First-principles data

crystal; space group; functional; remark; B/G ratio; longitudinal sound velocity v_L [km s⁻¹]; shear wave velocity [km s⁻¹]; mean sound speed [km s⁻¹]; Debye temperature [K]; minimum lattice contribution to the thermal conductivity [W/(m·K)]; lab value
Ti5TaFe6; Cmmm; r²SCAN; metallic, and in good metals electrons carry most of the heat; 1.57; 5.68; 3.33; 3.70; 466; 1.2; -
TaCoSi; Pnma; r²SCAN; metallic, and in good metals electrons carry most of the heat; 1.68; 6.31; 3.63; 4.04; 511; 1.4; -
orthorhombic Ni8GaGe2; Immm, No. 71; r²SCAN; metallic, and in good metals electrons carry most of the heat; 2.59; 5.67; 2.86; 3.21; 422; 1.2; -
rhombohedral LaCo2Ni; R3m, No. 160; r²SCAN; metallic, and in good metals electrons carry most of the heat; 4.60; 3.88; 1.59; 1.80; 206; 0.58; -
orthorhombic Mn3CuAl4; Pmmm, No. 47; r²SCAN; metallic, and in good metals electrons carry most of the heat; 1.35; 6.21; 3.79; 4.19; 524; 1.4; -
Ca3Pd2Zn7; R-3m; r²SCAN; metallic, and in good metals electrons carry most of the heat; 2.47; 4.20; 2.15; 2.41; 272; 0.68; -
monoclinic Tm15S22; C2/m, No. 12; r²SCAN; metallic, and in good metals electrons carry most of the heat; 2.23; 4.49; 2.38; 2.66; 282; 0.65; -
Ruddlesden-Popper Ba3Zr2S7; P42/mnm, No. 136; r²SCAN+rVV10; -; 2.73; 4.81; 2.39; 2.68; 267; 0.60; -
monoclinic lithium cuprate; C2/m, No. 12; r²SCAN; -; 1.83; 6.55; 3.68; 4.10; 584; 1.8; -
SrAu2O4; I41/a; r²SCAN; -; 2.42; 4.29; 2.21; 2.48; 306; 0.83; -
monoclinic IrAsS4; C2/m, No. 12; r²SCAN+rVV10; -; 1.37; 4.12; 2.51; 2.77; 308; 0.71; -
monoclinic MnTi2O5; C2/c, No. 15; r²SCAN+U; -; 2.29; 7.98; 4.20; 4.69; 627; 1.8; -
SrCu2Zn5; Immm; r²SCAN; metallic, and in good metals electrons carry most of the heat; 2.58; 3.88; 1.96; 2.20; 253; 0.65; -
hexagonal Ca3PtAl3Si2; P-62m, No. 189; r²SCAN; metallic, and in good metals electrons carry most of the heat; 1.36; 6.12; 3.72; 4.11; 452; 1.0; -
Li2ZrN2; P-3m1; r²SCAN; -; 1.17; 8.36; 5.28; 5.81; 800; 2.3; -
tetragonal Cr2Fe5SiB2; P4/mbm, No. 127; r²SCAN; metallic, and in good metals electrons carry most of the heat; 1.27; 7.27; 4.51; 4.97; 689; 2.0; -
rhombohedral PdSiF6; R-3, No. 148; r²SCAN; -; 1.29; 4.29; 2.65; 2.92; 384; 1.0; -
Ca2LaSbO6; P21/c; r²SCAN; -; 2.13; 6.41; 3.45; 3.85; 475; 1.3; -
monoclinic Bi2NiTiO6; P21/c, No. 14; r²SCAN+U; -; 2.42; 5.59; 2.88; 3.23; 420; 1.2; -
tetragonal TlInTe2; I4/mcm; r²SCAN+rVV10; -; 1.71; 2.57; 1.47; 1.64; 152; 0.30; Debye temperature 148 K (TlSe type)
orthorhombic ScMg5Ga6; Immm, No. 71; r²SCAN; metallic, and in good metals electrons carry most of the heat; 1.91; 4.81; 2.67; 2.98; 336; 0.81; -
Ca2TiIr4Ge3; P-4m2; r²SCAN; metallic, and in good metals electrons carry most of the heat; 2.65; 4.63; 2.32; 2.60; 295; 0.75; -
tetragonal YPt2Si2; P4/nmm, No. 129; r²SCAN; metallic, and in good metals electrons carry most of the heat; 4.17; 4.61; 1.97; 2.22; 257; 0.71; -
tetragonal Ni9Sn2Ge; P4/mmm, No. 123; r²SCAN; metallic, and in good metals electrons carry most of the heat; 2.20; 5.70; 3.03; 3.39; 440; 1.2; -